H loss from cyclo[CCHCHCHCHCH]* to the surface, giving cyclo[CCCHCHCHCH]* + H*, on Rh(111) by harmonic transition-state theory on r2SCAN+rVV10//rev-vdW-DF2 (remark: the same calculation in rev-vdW-DF2 missed its lab check on barriers; the slab's lower magnetic state isn't used) -> log10 of the forward rate constant in s⁻¹ (200 °C) 2.8, log10 of the forward rate constant in s⁻¹ (300 °C) 4.8, log10 of the forward rate constant in s⁻¹ (400 °C) 6.2, log10 of the backward rate constant in s⁻¹ (300 °C, per site at unit coverages) 7.0
free-standing (100) slab of polar orthorhombic (Pca21) ZrO2 with 4 cation layers, polar axis ∥ c, surface O-to-F exchange (2 F per O) at a coverage of 2 exchanged O per 26 Å² on each face by one-shot HSE06 on r2SCAN+rVV10 orbitals and geometries (remark: not checked against measurements) -> surface energy (mean of both faces, relative to the crystal and free HF and H2O at 0 K) -1.1 J/m2, energy relative to the bulk monoclinic (P21/c) phase and free HF and H2O at 0 K -378.7 meV per cation, energy of the crystal that it was cut from relative to the bulk monoclinic (P21/c) phase 62.4 meV per cation, energy change from the bare film (per O replaced by 2 F, taking up HF and giving off H2O, negative if favorable) -2.292 eV, change in ionisation energy from the bare film (from the bulk band edge, mean of both faces) 1.50 eV
atomic I adlayer on Ru(0001), supercell area of 1.02 nm² by r2SCAN+rVV10//rev-vdW-DF2 -> mean formation energy per adsorbate (6.9 per nm², against I2(g)) -2.45 eV, mean formation energy per adsorbate (7.9 per nm², against I2(g)) -2.07 eV, mean formation energy per adsorbate (8.8 per nm², against I2(g)) -1.82 eV
p(2×2) asymmetric-dimer phase of clean Si0.5Ge0.5(100), Al atom (in C2H6Al; bonded to 2 C, and to Ge and Si of the surface) of reacted AlMe3 (split into C2H6Al (on Ge and Si) and CH3 (on Si)), areal coverage of 0.82 per square nanometer by r2SCAN ΔSCF on r2SCAN+rVV10 geometries (remark: its lab check passed, but had no case like this; one random arrangement of the alloy; its calibration, in a metal, may not carry over; other products may be lower) -> core-level Al 2p3/2 binding energy (from the vacuum level of the adsorbate-free surface, calibrated to one measured line) 79.04 eV
wurtzite AlN (space group P63mc), Ge on Al's site next to interstitial N, in its lowest form at each charge by DD-r2SCAN (remark: not checked against measurements) -> transition level above valence band (+1/0) 2.41 eV, pressure coefficient of the transition level's height above the valence band (+1/0) -8 meV/GPa, pressure coefficient of the transition level's depth below the conduction band (+1/0) 52 meV/GPa
4H-carborundum, O_{C}–F_{i}, ground-state configuration in each charge state by DFT-HSE06 (remark: not checked against measurements) -> transition level above valence band (+1/0) 2.82 eV, pressure coefficient of the transition level's height above the valence band (+1/0) 7 meV/GPa, pressure coefficient of the transition level's depth below the conduction band (+1/0) -5 meV/GPa
Co on the Al site at the Σ3 (111)[1-10] symmetric tilt grain boundary of CsCl-type RuAl, boundary loaded with 6.49 solute atoms per nm² by r2SCAN + Landauer transport (remark: this method missed its lab check on pure metals' clean boundaries; what a magnetic solute adds depends strongly on the functional; may not be converged) -> specific resistance of one spin channel alone (spin up) 5.06 fΩ m², specific resistance of one spin channel alone (spin down) 4.09 fΩ m²
underdense amorphous InGaZnO4 of density 5.53 g/cm³, In atom (bonded to 6 O; to 5 O without the defect; 3.19 Å from the defect) at an O vacancy holding one H (charge +1; as H on metal; the missing O was bonded to 2 In and 1 Zn; nearest metals In at 1.9 Å, In at 2.0 Å, In at 3.2 Å, Zn at 3.4 Å and In at 3.4 Å) by LAK on r2SCAN geometries (remark: such values missed their lab check, which had only other elements; a learned potential made the glass; includes a lasting rearrangement of the glass) -> quadrupole coupling C_Q of ¹¹⁵In -391 MHz
bixbyite In2O3 (space group Ia-3), Tc on In's site, in its lowest form at each charge by DFT-HSE06 (remark: not checked against measurements) -> relaxation volume (charge +1, Fermi level at the valence band top) -5.0 Å³, relaxation volume (charge +1, Fermi level at the conduction band bottom) 0.9 Å³
gas-phase dissociative electron attachment e⁻ + SnMe3(OiPr) → SnMe2(OiPr) + CH3⁻ by B2GP-PLYP-D3(BJ)//ωB97X-D3(BJ) (remark: not checked against measurements) -> thermochemical threshold energy at 0 K 2.91 eV
monoclinic Al7BN8 (space group Cm, #8), O_{i}, alloy with ordered site occupancies by r2SCAN with HSE06 band edges (remark: a lower state may be missing; the guest may have taken a host atom's site; such peaks were too low in GaN) -> emission peak if radiative (electron capture at charge +1) 1.98 eV
beta-trisilicon tetranitride, C_{i}, charge +1, C1 symmetry, local vibrational mode: the highest of 2, mainly a stretch of N-C by DFT-r2SCAN -> harmonic wavenumber 1375 cm-1, harmonic wavenumber (¹³C in place of ¹²C at the defect's C) 1344 cm-1, harmonic wavenumber (¹⁵N in place of ¹⁴N at an N 1.36 Å from the defect's C) 1359 cm-1
a-Ga-Zn-O (cation ratio Ga:Zn = 2:1), Ga atom (bonded to 4 O at 1.82 to 1.87 Å), sample 2, generated by quenching, no defect introduced by LAK on r2SCAN geometries (remark: such values missed their lab check; a learned potential made the glass) -> quadrupole coupling C_Q of ⁷¹Ga -16.6 MHz
gas-phase dissociation RuCpEt(CO)2 → RuEt(CO)2 + Cp by ωB97M-V//ωB97X-D3(BJ) (remark: not checked against measurements) -> bond dissociation energy at 0 K 3.74 eV
AlN (wurtzite), La content 25% of all cation sites, adjacent basal planes filled in turn by La, no applied stress, Al36La12N48 supercell, polarization reversed uniformly by way of the layered hexagonal phase by r2SCAN+rVV10 (remark: the band's highest image may be no saddle) -> volume per cation site (at the transition state) 27.75 Å³, c/a ratio (at the transition state) 1.296, calculated band gap (at the transition state) 1.3 eV
rearranged bare monoclinic HfO2(001) after replacement of 0.9 O/nm² with 2 Cl each, reaction O(surface) + Cl2(g) → 2 Cl(surface) + 1/2 O2(g), 1.05 nm² supercell by RPBE//r2SCAN+rVV10 (remark: not checked against measurements) -> mean reaction energy (from zero up to this coverage) -1.53 eV
SiO2(101) (α-cristobalite, single SiOH: 4.9 nm⁻²), C atom (in C7H19HfN2O; bonded to 3 H and O) of the adsorbed product of the step O-Hf(NEtMe)3* + MeOH → O-Hf(NEtMe)2(OMe)* + HNEtMe (earlier: Hf(NEtMe)4 binds at O-H and loses NEtMe as HNEtMe), areal coverage of 0.61 per square nanometer by r2SCAN ΔSCF on r2SCAN+rVV10 geometries (remark: its lab check passed, but had no case like this; the product may have lower forms) -> core-level C 1s binding energy (from the vacuum level of the adsorbate-free surface, calibrated to one measured line) 291.63 eV
amorphous Ga-Zn oxide (Ga:Zn = 1:2), Ga atom (bonded to 4 O at 1.78 to 1.88 Å), defect-free, quenched sample 2 by LAK on r2SCAN geometries (remark: such values missed their lab check; a learned potential made the glass) -> quadrupole coupling C_Q of ⁷¹Ga 26.5 MHz
Mo (space group Im-3m), adsorbed atomic N on the (110) surface, unreconstructed, with the step along [1-11], on the vicinal (5 4 -1) surface with terraces 11.5 Å wide, one N per 8.1 Å of step by RPBE on rescaled PBEsol geometries (remark: not checked against measurements) -> binding energy to the step (from its best terrace site to its best step site, positive if it gathers at steps) -0.12 eV, change in the step energy per length (on moving the N from the terrace to the step) 14 meV/Å, log10 of the ratio of its best step site's occupancy to its best terrace site's (dilute Boltzmann estimate at 25 °C) -2.0, log10 of the ratio of its best step site's occupancy to its best terrace site's (dilute Boltzmann estimate at 200 °C) -1.2, log10 of the ratio of its best step site's occupancy to its best terrace site's (dilute Boltzmann estimate at 400 °C) -0.9
gas-phase electron-impact dissociative ionization e + Ca(O2CH)2 → Ca(O2CH)⁺ + O2CH + 2e by r2SCAN-D4//ωB97X-D3(BJ) (remark: not checked against measurements) -> thermochemical threshold energy at 0 K 10.90 eV
amorphous HfO2 between Pt(111) electrodes, O atom (bonded to 3 Hf at 2.09 to 2.19 Å and 1 Pt at 2.14 Å; 1.9 Å into the amorphous HfO2 from the electrode's outer plane) in a stack by PBEsol ΔSCF on r2SCAN geometries (remark: atoms' shifts narrowly missed their lab check; one small model of the interface; the stack has a lower, rebuilt form; the oxide's binding energies are probably too high) -> core-level O 1s binding energy (from the Fermi level, calibrated to one measured line) 530.00 eV
SiBN model cluster B(OH)2-NHSiH3 at the second transition state of its boron–nitrogen bond scission by HF in aqueous medium, 3 further explicit waters, etchant at 1 mol/L, associative path; at this point: 2 H transfers by ωB97M-V/SMD//B3LYP-D4 -> B-N Wiberg bond order (bond to the leaving group) 0.77, intrinsic atomic orbital charge on the central B 0.90 e, intrinsic atomic orbital charge on the leaving N -1.01 e
(2×1)-reconstructed Ge(100) surface with each dimer capped by one OH and one H and all OH on the same side of the row, band of the Ge-O stretch of O bonded to Ge and Hf (mixed with the Hf-O stretch of O bonded to Ge and Hf; the higher in wavenumber of 2 such; one mode per cell) at the reacting site after the step O-H* + Hf(NMe2)4 → O-Hf(NMe2)3* + HNMe2, 1.3 nm² surface cell by DFT-PBEsol (remark: not checked against measurements; the product may have lower forms; rough, from few k-points) -> infrared intensity (per cell, summed over both in-plane directions) 220 km/mol
gaseous InH3(NMe3), name: trihydrido(trimethylamine)indium by binary-encounter-Bethe (BEB) theory on Hartree-Fock orbitals with an ωB97M-V threshold (remark: not checked against measurements) -> electron-impact ionization rate coefficient (Maxwellian electrons, kT = 2 eV) 4.9e-16 m³/s, electron-impact ionization rate coefficient (Maxwellian electrons, kT = 3 eV) 3.6e-15 m³/s, electron-impact ionization rate coefficient (Maxwellian electrons, kT = 5 eV) 2.2e-14 m³/s, electron-impact ionization rate coefficient (Maxwellian electrons, kT = 10 eV) 1.1e-13 m³/s
Cl-for-Si substitution at the (011) twin interface in MnP-type NiSi, 1 solute atom per 0.66 nm² by DFT-r2SCAN (remark: not checked against measurements) -> Rice-Wang change in the work of separation per solute atom (negative if embrittling) (solute at its most stable site on either fracture surface) -3.81 eV, change in the work of separation per area (solute at its most stable site on either fracture surface) -0.92 J/m², free-surface segregation energy from a substitutional site in bulk NiSi (negative if bound) (solute at its most stable site on either fracture surface) -4.18 eV
gaseous CHCl2I, name: dichloroiodomethane by ωB97M-V//ωB97X-D3(BJ) -> C 2p share of the extra electron's orbital in the fragmented anion 68 %, Cl 3p share of the extra electron's orbital in the fragmented anion 24 %, share of the extra electron's orbital in the fragmented anion that lies outside the free atoms' occupied shells 6 %, root-mean-square radius of the extra electron's orbital in the fragmented anion 1.4 Å
Ga0.75Sc0.25N (wurtzite), Lu content 8.33% of cation sites, zero pressure, single Ga32Sc12Lu4N48 SQS realization, uniform (no nucleation or domain walls) switching through the layered hexagonal structure by DFT-PBEsol (remark: the same calculation in r2SCAN+rVV10 missed its lab check; real films switch at far lower fields) -> intrinsic coercive field from the path's steepest slope (forward) 18.8 MV/cm, intrinsic coercive field from the path's steepest slope (backward) 18.3 MV/cm
a-In-Zn-O (cation ratio In:Zn = 1:3), O atom (bonded to 4 Zn; 2.62 Å from the defect) at interstitial H (charge +1; as a hydroxyl; nearest metals Zn at 2.3 Å, Zn at 2.4 Å, Zn at 2.4 Å, Zn at 2.6 Å and Zn at 2.6 Å) by LAK on r2SCAN geometries (remark: such values missed their lab check; a learned potential made the glass) -> quadrupole coupling C_Q of ¹⁷O 1.77 MHz
Ge–H bond scission by HF2⁻(aq) in the GeH(GeH3)2-H cluster model of germanium, no further explicit waters, etchant at 1 mol/L, direct path with no adduct by ωB97M-V/SMD//B3LYP-D4 (remark: this method missed its lab check; with so few waters the separated reactants lie too high, so the etchant seems too reactive) -> electronic energy of the reactant complex relative to the separated reactants -6.1 kJ/mol, electronic energy of the transition state relative to the separated reactants (Ge-F forms, Ge-H breaks and H transfer) 93.4 kJ/mol, electronic energy of the product complex relative to the separated reactants -2.8 kJ/mol
trigonal Ta2N (tantalum heminitride) (space group P-31m, #162), Li_{Ta} by DFT-r2SCAN (remark: not checked against measurements) -> solution energy (against bulk Li and bulk Ta) 0.91 eV
polar orthorhombic (Pca21) ZrO2 with Gd on 6.25% of the cation sites and compensating vacancies on 1.56% of the O sites, film orientation (111), 0% biaxial strain, Zr30Gd2O63 simulation cell, one quasi-random structure by r2SCAN+rVV10 -> mean Born effective charge of Gd 4.06 e, mean Born effective charge of Zr 5.35 e, mean Born effective charge of O -2.68 e
(0001)-oriented α-Al2O3 with a hydroxylated surface (15.3 bridging OH sites/nm²), cell's unreacted O-H bonds (15, held in place) around the step O-H* + Hf(MeCp)2Me(OMe) → O-Hf(MeCp)2(OMe)* + CH4, 1.4 nm² surface cell by PBEsol Born charges (remark: not checked against measurements; the product may have lower forms; rough, from few k-points) -> summed infrared intensity of their stretches (after the step, field normal to the surface) 75 km/mol